Calculated properties

compound, symmetry, system, method, remark, result
amorphous indium gallium zinc oxide with an atomic ratio of In:Ga:Zn = 1:3:6, -, "O atom (bonded to 1 Ga and 2 Zn; 3.21 Å from the defect) at interstitial H (charge +1; as a hydroxyl; nearest metals Zn at 2.3 Å, Ga at 2.5 Å, Ga at 2.6 Å, Zn at 2.7 Å and Ga at 3.1 Å)", HSE06 on r2SCAN geometries, such values missed their lab check; a learned potential made the glass, oxygen-17 quadrupolar coupling C_Q -4.78 MHz
monoclinic hafnium dioxide, -, "pair made of silicon substituting for hafnium and the oxygen vacancy, at the O site with 3 Hf neighbors (average distance 2.08 Å), spin moment 0 μB in the 0 charge state and 1 μB in the -1 charge state", r²SCAN, such values missed their lab check, "Franck–Condon energy EFC in final charge state 0, from the ground-state geometry of initial charge state -1 1.08 eV"
single Pt adatom at an A step (with a square microfacet) of Ag(111), -, -, RPBE, "the same calculation in r2SCAN+rVV10 missed its lab check on metal adatoms; the adatom is metastable, as it's lower once it enters or rearranges the surface", "ΔE_ads at the bottom of the step, from the free atom (negative for exothermic adsorption) -4.027 eV"
rutile stannic oxide, -, "rhodium substituting for tin, charge +1, spin 1, about D2h symmetry, nucleus: Sn with 6 O at 2.05 to 2.10 Å, 3.2 Å from the atom with the most spin, mean of 2 alike", HSE, the isotropic part lacks core polarization, isotropic component of the tin-119 hyperfine tensor 52.2 MHz; anisotropic ¹¹⁹Sn hyperfine coupling constant b (A∥ = a + 2b) 0.63 MHz
zinc-blende-phase GaN alloyed with P on 2.08% of the anion sublattice, -, "no external stress, supercell composition Ga48PN47", HSE06 on r2SCAN+rVV10 geometries, this method missed its lab check, calculated band gap Eg (counting any defect levels) 2.8 eV
amorphous In-Zn-O with In:Zn = 1:1, -, "Zn atom (bonded to 4 O at 1.88 to 2.10 Å), quenched sample no. 7, free of defects", LAK on r2SCAN geometries, such values missed their lab check; a learned potential made the glass, C_Q(⁶⁷Zn) -22.2 MHz
bixbyite yttrium(III) oxide, -, "pair made of germanium substituting for yttrium and an oxygen self-interstitial, charge +1, on the Y site with 6 O at 2.25 to 2.33 Å, atom: O with 1 O at 1.48 Å, 1 Ge at 1.92 Å and 2 Y at 2.48 to 2.69 Å, part of the defect", r2SCAN ΔSCF, such values missed their lab check, O 1s binding energy shift with respect to the pristine bulk 3.44 eV; initial-state O 1s binding-energy shift with respect to the pristine crystal 3.40 eV; final-state term of the O 1s CLS (referenced to the defect-free bulk) 0.04 eV
amorphous In-Ga oxide (In:Ga = 1:1), -, "O atom (bonded to 2 In and 2 Ga; 2.91 Å from the defect) at interstitial H (charge +1; as a hydroxyl; nearest metals Ga at 2.5 Å, In at 2.6 Å, In at 2.9 Å, Ga at 3.1 Å and Ga at 3.2 Å)", r²SCAN, "not checked against measurements; a learned potential made the glass; without the cell's charged background, about 0.2 eV higher per unit of positive charge; with the core hole its sign may differ", "initial-state contribution to the O 1s binding energy shift from the average over O atoms in the defect-free film -0.14 eV; initial-state contribution to the O 1s binding energy shift, referenced to the same atom with no defect present 0.26 eV"
tantalum mononitride, P-6m2, "vacancy-mediated migration of rhodium, N-site substitutional–vacancy pair, vacancy also on the N site", RPBE on r2SCAN geometries, the same calculation in r2SCAN missed its lab check, Q at fixed vacancy concentration 2.66 eV
zinc-blende indium(III) phosphide, -, "indium on the phosphorus site, charge +2, spin 1, about C3v symmetry, nucleus: In with 3 P at 2.52 to 2.55 Å and 1 In at 2.85 Å, 2.85 Å from the atom with the most spin, mean of 3 alike", PBEsol on HSE06 geometries, the ground state is unsure; the isotropic part lacks core polarization, indium-115 isotropic HFC constant 98.2 MHz; ¹¹⁵In dipolar hyperfine coupling T (A∥ = A_iso + 2T) 39.2 MHz
polar orthorhombic HfO2 (space group 29) with cation-site Be at 3.12% and compensating O vacancies on 1.56% of the O sublattice, -, "+2% biaxially strained (111) film, disorder represented by a single Hf31BeO63 SQS, concerted polarization flip, polar and spacer layers exchanging roles", r2SCAN+rVV10, -, mean anion displacement relative to the cations 0.448 Å; average dynamical charge per anion along the switching path -1.98 e
amorphous In-Ga oxide (In:Ga = 2:1), -, "In atom (bonded to 7 O; to 6 O without the defect; 3.53 Å from the defect) at an O vacancy holding one H (charge +1; as H on metal; the missing O was bonded to 1 In and 2 Ga; nearest metals In at 1.6 Å, Ga at 1.9 Å, Ga at 3.2 Å, In at 3.2 Å and Ga at 3.3 Å)", r²SCAN, "such values missed their lab check, which had only other elements; a learned potential made the glass; includes a lasting rearrangement of the glass", C_Q(¹¹⁵In) 128 MHz; electric field gradient asymmetry parameter 0.08